Calculated properties

crystal	symmetry	case	experimental value	functional	remark	result
Mn2Si2Sr	Fmmm, no. 69	-	-	r²SCAN	-	cell parameter a 6.042 angstrom; b 6.047 angstrom; lattice parameter c 10.74 angstrom; D_calc 4.296 g cm⁻³; average nearest-neighbor distance 2.697 angstrom; average distance from Si to its 4 nearest neighbors 2.550 angstrom
CoMo5Ta6(001) slab	Immm, no. 71	6.7 Å film	-	PBEsol+SOC	-	mean density of states in a window of roughly ±0.2 eV centred on EF 1.076 states/eV per atom; maximum spin magnetic moment on a single atom 1.012 Bohr magnetons; maximum absolute site-resolved orbital moment m_orb 0.074 Bohr magnetons
low cristobalite (O2Si)	-	Ir at the Si position, 1 in 8	undoped O2Si (amorphous, fused silica): band gap = 8.9 eV	DD-PBE0	-	calculated widest band gap in the vicinity of the Fermi level 6.189 eV; calculated E_gap (HOMO-LUMO) 6.189 eV; total spin moment per cell 3 Bohr magnetons; maximum spin magnetic moment on a single atom 1.630 Bohr magnetons
Au2CaGa2Zn2	R-3m, no. 166	-	-	PBEsol	-	heat of formation -0.39 eV atom⁻¹
CoV10(100) slab	C2/m, no. 12	10.4 Å film	-	PBEsol	-	calculated E_gap 0.00 eV
S2Ta	R-3m, no. 166	Mg at the Ta position, 1 in 8	-	r2SCAN+rVV10	-	cell parameter a 3.415 angstrom; lattice parameter c 35.68 angstrom; average nearest-neighbor distance at the 6-coordinate dopant site 2.496 angstrom; per-atom volume change ΔV/V0 1.534 %
C3Ti3V(001) slab	Cmcm, no. 63	10.8 Å film	-	PBEsol	-	electron work function 4.15 eV
Cd4Hg3SeTe6	P1, no. 1	As at the Te position (site 3 of 6), 1 in 12	-	PBEsol+D3(BJ)	-	substitution energy 0.96 eV
ZrTa2Ir2Ga2	R-3m	(10-11) surface, 11.1 Å film	-	r2SCAN+SOC	-	electron work function 4.65 eV
MgO6Ti3(11-20) slab	R-3, no. 148	5.2 Å film	-	r2SCAN+rVV10	-	surface energy 1.58 J/m²
AgAu2Mg3Pt2	R-3m, no. 166	-	-	r²SCAN	-	ΔH_mix relative to PtAuAg2 (R-3m) and PtAuMg2 (R-3m) -22.56 meV atom⁻¹
Ba8AuAg3	R-3m	neutral Ba vacancy (next to 2 Ag and 1 Au), 24-atom cell, from the pure elements	-	AM05	doubtful: it includes the strain energy of another functional's geometry	defect formation energy 2.02 eV
Cr5Se2Te6	C2/m, no. 12	-	-	TASK	-	mean density of states in a window of roughly ±0.4 eV centred on EF 0.331 states/eV per atom; near-EF spin polarization 51.19 %; maximum spin magnetic moment on a single atom 3.631 Bohr magnetons
PtSe6Sn2	P-31m, no. 162	2D sheet, 2 layers	-	r2SCAN+rVV10+SOC	-	IP 6.19 eV
AlB2BaGaO7	R3, no. 146	-	-	PBEsol	-	median energy of optical transitions 10.91 eV; ΔH_mix relative to BaGa2B2O7 (R32) and BaAl2B2O7 (R32) -2.308 meV atom⁻¹
Au3InSb2(110) slab	I4/mmm, no. 139	8.4 Å film	-	HSE06	doubtful: it includes the strain energy of another functional's geometry	surface energy 0.34 J/m²
Cd2MgSe2Te	P3m1, no. 156	neutral native Te interstitial, 24-atom cell, from the pure elements	-	r2SCAN+rVV10	doubtful: it includes the strain energy of another functional's geometry	defect formation energy 1.99 eV
BiPd6Ta	P4/mmm, no. 123	Pt at the Pd position (next to 8 Pd and 4 Ta), 1 in 24	-	HSE06	-	substitution energy -0.32 eV
GeNiY	Pnma, no. 62	Ta at the Y position, 1 in 8	-	SCAN+rVV10	doubtful: it includes the strain energy of another functional's geometry	substitution energy 1.86 eV
AsCaLi	P4/nmm, no. 129	-	-	LAK	-	hole effective mass mh* harmonically averaged over directions 0.387 m_e
Cs2H4Pd(100) slab	P4_2/mnm, no. 136	12.2 Å film	-	BEEF-vdW	-	calculated minimum direct energy gap 2.579 eV
γ-Ti3O5	C2/c	Si substituting for O (site 1 of 3), 1 in 20	-	r²SCAN	-	substitution energy 8.58 eV
As2BaP	C2/m, no. 12	Si at the P position, 1 in 8	-	PET-OMat-S (machine-learned potential)	-	substitution energy 0.40 eV
MgMo3S4	P-1, no. 2	Sc at the Mg position, 1 in 4	-	r²SCAN	-	cell parameter a 6.571 angstrom; b 6.615 angstrom; lattice parameter c 6.710 angstrom; average nearest-neighbor distance at the 5-coordinate dopant site 2.603 angstrom; per-atom volume change ΔV/V0 0.072 %